Computed values

With GGA-PBEsol, we obtain for L12 TaCo3 a frequency of the lowest Γ-point optical mode (negative values denote imaginary frequencies) of 173.3 1/cm.

With HSE06, we obtain for Ba4PBiO (I4mm) a unit cell dimension a of 5.166 Å, a unit-cell parameter c of 18.35 Å, a mass per unit volume of 5.461 g cm⁻³, an average nearest-neighbor distance of 2.895 Å, a distance from barium to the closest atom in its first coordination shell of 2.520 Å and a longest Ba bond length in the first coordination shell of 3.209 Å.

Calculations on L10 MnPd with HISS (remark: not the ground state) yield an electronic DOS in a window of about ±0.2 eV centered on the Fermi energy of 0.285 states/eV per atom, a spin polarisation of the electronic states near the Fermi level of -6.12 % and a maximum site-projected spin moment of 4.569 μB. Measurements on MnPd (CuAuI type, P4/mmm) find an ordered moment of 4.4 μB (for Mn, 298 K, neutron diffraction).

With r²SCAN, we obtain for tetragonal Au2ZnSiSe4 (I-4) a frequency of the lowest Γ-point optical mode (negative values denote imaginary frequencies) of -26.83 1/cm.

Calculations on monoclinic Rb2MgZnSTe2 (Cm) (on the lattice of K2MgZnSTe2) with r²SCAN yield an εs of 8.1.

Calculations on orthorhombic ordered In0.25Ga0.5Al0.25Sb (Amm2) with r²SCAN yield an average volume per atom of 30.5 Å³/atom.

With GGA-PBEsol, we obtain for hexagonal CaAg2Ga3 (P6/mmm) an E_form of -0.29 eV per atom.

Calculations on cubic CoNiZnSn (F-43m) with GGA-PBEsol yield an average volume per atom of 13.1 Å³/atom.

With GGA-PBEsol, we obtain for CaAl2SnO6 (R3) (remark: doubtful) a directional harmonic mean hole mass ⟨1/mh*⟩⁻¹ of 2.656 m_e.

Calculations on V4MgC2Sb (P-6m2) with r²SCAN yield an average volume per atom of 13.6 Å³/atom.

Calculations on rhombohedral KNbO3 (+1.5% uniaxial strain along [1-100], other dimensions held) with GGA-PBEsol yield an energy difference ΔE with respect to the unstrained lattice of 2.031 meV per atom and a tension-positive uniaxial stress of 3.287 GPa.

With PET-OMat-S (machine-learned potential), we obtain for WRuAg2 (Amm2) a frequency of the lowest Γ-point optical mode (negative values denote imaginary frequencies) of 59.18 1/cm.